Calculated properties

formula & symmetry & system & functional & remark & result \\
\hline
orthorhombic Cs$_{4}$AuBr$_{3}$ & Cmmm, orthorhombic & V$_{Au}^{×}$, 32-atom cell, chemical potentials of the pure elements & SOGGA & doubtful: it includes the strain energy of another functional's geometry & energy of formation 0.2 eV \\
Ga2AlB2As5 & R3m & (11-20) surface, 3.7 Å film & HSEsol & doubtful: it includes the strain energy of another functional's geometry & surface energy 0.5 J m⁻² \\
trigonal Ti$_{6}$CoS$_{2}$ & P31m, trigonal & Co$_{Ti}^{×}$ (11-fold site), cell size N$_{atoms}$ = 27 & SOGGA & - & density of states within about 0.4 eV of the Fermi energy 0.836 states/eV per atom \\
monoclinic InGa$_{4}$AlSb$_{6}$ & Pm, monoclinic & Ga$_{Sb}^{×}$ (site 5 of 6), 24-atom cell, chemical potentials of the pure elements & AM05 & doubtful: it includes the strain energy of another functional's geometry & energy of formation 1.1 eV \\